Simulation summary

compound & system & method & remark & result \\
\hline
bare Al(111) & ordered monolayer of the carboxylic acid C5H10O2 (R-COOH → RCOO* + ½ H2, R = butyl), 3.63 molecules per nm², 1 per cell & r2SCAN+rVV10 on rev-vdW-DF2 geometries & not checked against measurements; a thicker slab binds a little more weakly & reaction energy per molecule (from the uncoated surface and the gas, negative if favourable) -2.06 eV \\
bare rutile TiO2(110) & ordered monolayer of the alcohol C10H5F17O (R-OH → RO* + H*, R = 1H,1H,2H,2H-perfluorodecyl, H* on a surface anion), 2.09 molecules per nm², 2 per cell & r2SCAN+rVV10 on rev-vdW-DF2 geometries & not checked against measurements; sensitive to the slab's thickness & reaction energy per molecule (from the uncoated surface and the gas, negative if favourable) -2.24 eV \\
pristine Cu(100) & ordered monolayer of the alcohol C4H10O (R-OH → RO* + ½ H2, R = butyl), 3.94 molecules/nm², 1 per cell & r2SCAN+rVV10 on rev-vdW-DF2 geometries & not checked against measurements & reaction energy per molecule (from the uncoated surface and the gas, negative if favourable) -0.88 eV; work function of the uncoated surface 4.66 eV \\
Ge(100)-(2×1), with one H on each dimer atom & ordered monolayer of the alkene C8H7F9 (Ge-H* + R-CH=CH2 → Ge-CH2CH2R*, R = 1H,1H,2H,2H-perfluorohexyl), 3.13 molecules per nm², 2 per cell & rev-vdW-DF2 & not checked against measurements & reaction energy per molecule (from the uncoated surface and the gas, negative if favourable) -1.76 eV; reaction energy per area (from the uncoated surface and the gas, negative if favourable) -5.5 eV/nm² \\
pristine Ni(111) & ordered monolayer of the carboxylic acid C3H6O2 (R-COOH → RCOO* + ½ H2, R = ethyl), 4.81 molecules/nm², 1 per cell & optB88-vdW on rev-vdW-DF2 geometries & not checked against measurements & reaction energy per molecule (from the uncoated surface and the gas, negative if favourable) -1.18 eV \\
pristine (110) face of RuAl & ordered monolayer of the amine C10H6F17N (R-NH2 → RNH2*, R = 1H,1H,2H,2H-perfluorodecyl), 3.19 molecules/nm², 2 per cell & rev-vdW-DF2 & not checked against measurements; r2SCAN+rVV10's magnetism here may be an artefact & reaction energy per molecule (from the uncoated surface and the gas, negative if favourable) -1.79 eV; reaction energy per area (from the uncoated surface and the gas, negative if favourable) -5.7 eV/nm²; work function of the uncoated surface 4.97 eV \\
pristine Mo(110) & ordered monolayer of the sulfonic acid C6H6O3S (R-SO3H → RSO3* + ½ H2, R = phenyl), 4.09 molecules/nm², 2 per cell & BEEF-vdW on rev-vdW-DF2 geometries & not checked against measurements & reaction energy per molecule (from the uncoated surface and the gas, negative if favourable) -2.48 eV; work function of the uncoated surface 4.80 eV \\
pristine Au(111) & ordered monolayer of the alcohol C10H5F17O (R-OH → RO* + ½ H2, R = 1H,1H,2H,2H-perfluorodecyl), 2.75 molecules/nm², 1 per cell & rev-vdW-DF2 & not checked against measurements; without the herringbone reconstruction & reaction energy per molecule (from the uncoated surface and the gas, negative if favourable) 0.19 eV; reaction energy per area (from the uncoated surface and the gas, negative if favourable) 0.5 eV/nm²; work function of the uncoated surface 5.47 eV \\
bare tetragonal SrTiO3(001), SrO-ended & ordered monolayer of the sulfonic acid C4H10O3S (R-SO3H → RSO3* + H*, R = butyl, H* on a surface anion), 3.3 molecules/nm², 1 per cell & rev-vdW-DF2 & not checked against measurements & reaction energy per molecule (from the uncoated surface and the gas, negative if favourable) -3.11 eV; reaction energy per area (from the uncoated surface and the gas, negative if favourable) -10.3 eV/nm² \\
pristine (100) face of ZrN & ordered monolayer of the amine C18H39N (R-NH2 → RNH2*, R = octadecyl), 4.77 molecules/nm², 1 per cell & BEEF-vdW on rev-vdW-DF2 geometries & not checked against measurements & reaction energy per molecule (from the uncoated surface and the gas, negative if favourable) -1.90 eV; work function of the uncoated surface 2.71 eV \\
bare NiAl(110) & ordered monolayer of the carboxylic acid C8H8O2 (R-COOH → RCOO* + ½ H2, R = benzyl), 4.33 molecules per nm², 2 per cell & r2SCAN+rVV10 on rev-vdW-DF2 geometries & not checked against measurements & reaction energy per molecule (from the uncoated surface and the gas, negative if favourable) -1.92 eV; work function of the uncoated surface 4.86 eV \\
pristine (100) face of TiN & ordered monolayer of the sulfonic acid C4H10O3S (R-SO3H → RSO3* + ½ H2, R = butyl), 3.2 molecules/nm², 2 per cell & r2SCAN+rVV10 on rev-vdW-DF2 geometries & not checked against measurements & reaction energy per molecule (from the uncoated surface and the gas, negative if favourable) -3.28 eV; work function of the uncoated surface 2.79 eV \\
pristine (10$\bar{1}$0) face of GaN & ordered monolayer of the phosphonic acid C12H11O3P (R-PO(OH)2 → RPO3H* + H*, R = biphenyl-4-yl, H* on a surface anion), 4.06 molecules/nm², 2 per cell & rev-vdW-DF2 & not checked against measurements; protons moved, so the layer isn't quite the equation's product & reaction energy per molecule (from the uncoated surface and the gas, negative if favourable) -4.92 eV; reaction energy per area (from the uncoated surface and the gas, negative if favourable) -20.0 eV/nm² \\
unpassivated (0001) face of hexagonal La$_{2}$O$_{3}$ & ordered monolayer of C6H6O (R-OH → RO* + H*, R = phenyl, H* on a surface anion), 3.74 molecules/nm², 2 per cell & optB88-vdW on rev-vdW-DF2 geometries & not checked against measurements; includes a rearrangement of the surface & reaction energy per molecule (from the uncoated surface and the gas, negative if favourable) -1.98 eV \\
pristine Ta(110) & ordered monolayer of the phosphonic acid C11H25O4P (R-PO(OH)2 → RPO3H* + ½ H2, R = 11-hydroxyundecyl), 3.72 molecules/nm², 2 per cell & optB88-vdW on rev-vdW-DF2 geometries & not checked against measurements & reaction energy per molecule (from the uncoated surface and the gas, negative if favourable) -4.41 eV \\
pristine Ru(0001) & ordered monolayer of the sulfonic acid C6H6O3S (R-SO3H → RSO3* + ½ H2, R = phenyl), 4.54 molecules/nm², 2 per cell & rev-vdW-DF2 & not checked against measurements & reaction energy per molecule (from the uncoated surface and the gas, negative if favourable) -2.14 eV; reaction energy per area (from the uncoated surface and the gas, negative if favourable) -9.7 eV/nm²; work function of the uncoated surface 5.33 eV \\